Compound & System & Theory & Ta-O Wiberg bond order (bond to the leaving group) & Intrinsic atomic orbital charge on the central Ta [e] & Intrinsic atomic orbital charge on the leaving O [e] \\
\hline
first transition state of Ta-O bond breaking in the aqueous etching of Ta$_{2}$O$_{5}$ by HF (modeled with the TaO(OH)$_{2}$-OTaO(OH)$_{2}$ cluster) & 1 further explicit water, etchant at 1 mol/L, a path on which the metal first binds the new group; at this point: Ta-F forms and H transfer & ωB97M-V/SMD//B3LYP-D4 & 0.89 & 1.99 & -0.81 \\